crystal & symmetry & method & splitting of the top two valence bands [eV] \\
\hline
zinc platinum fluoride (ZnPtF6) & R-3 & r²SCAN & 0.15 \\
C24H20Cl2N4 & P-1 & r2SCAN+rVV10 & 0.04 \\
potassium beryllium phosphide (KBe4P3) & P4/mmm & r²SCAN & 0.00 \\
potassium actinium zinc sulfide (KAcZnS3) & P21/m & r2SCAN+rVV10 & 0.00 \\
barium bismuth aluminum sulfide (BaBiAlS4) & P21/m & r2SCAN+rVV10 & 0.13 \\
copper magnesium tin telluride (Cu2MgSnTe4) & I-4 & r2SCAN+rVV10 & 0.00 \\
Ag3I2Cl & P3m1 & r2SCAN+rVV10 & 0.00 \\
thallium platinum oxide (TlPt3O4) & Fm-3m & r²SCAN & 0.00 \\
Hg3PI3 & Pm & r2SCAN+rVV10 & 0.01 \\
potassium silver chloride (K5AgCl6) & C2/m & r2SCAN+rVV10 & 0.01 \\
cesium gallium bromide (Cs4GaBr7) & C2 & r2SCAN+rVV10 & 0.13 \\
Cs2Pt(SeO3)2 & C2/m & r²SCAN & 0.29 \\
RaSeF & C2/m & r2SCAN+rVV10 & 0.26 \\
C10H18O4 & P-1 & r2SCAN+rVV10 & 0.12 \\
C12H32S2Si4 & P-1 & r2SCAN+rVV10 & 0.57 \\
bismuth indium selenide (Bi3InSe6) & Cmc21 & r2SCAN+rVV10 & 0.00 \\
SrZnC2O6 & R-3 & r²SCAN & 0.17 \\
sodium mercury tin chloride (Na2HgSnCl6) & R3 & r2SCAN+rVV10 & 1.42 \\
ordered Cs0.5Rb0.5S & Pnma & r2SCAN+rVV10 & 0.00 \\
demicheleite-(Cl) (BiSCl) & - & r2SCAN+rVV10 & 0.30 \\
cesium magnesium tin sulfide (Cs2MgSnS4) & I-4 & r2SCAN+rVV10 & 0.00 \\
SrGe2P2 & P42mc & r²SCAN & 0.93 \\
Na2RbSbF6 & R3 & r²SCAN & 1.92 \\
thallium hafnium chloride (Tl2HfCl6) & Fm-3m & r2SCAN+rVV10 & 0.00 \\
Er(SO4)(OH) & P21/c & r²SCAN & 0.00 \\
barium molybdenum oxide (BaMoO4) & P21/m & r²SCAN & 0.00 \\
C11H18O3S2 & P21 & r2SCAN+rVV10 & 0.00 \\
AlCaLiF6 (LiCAF) & - & r²SCAN & 0.00 \\
magnesium indium vanadium nitride (Mg2InVN4) & Pmn21 & r²SCAN & 0.24 \\
rubidium calcium lead fluoride (Rb3CaPb2F9) & P-3m1 & r²SCAN & 1.97 \\
CaGe3Br8 & R-3m & r2SCAN+rVV10 & 0.01 \\
Pb2Br3F & C2/m & r2SCAN+rVV10 & 0.12 \\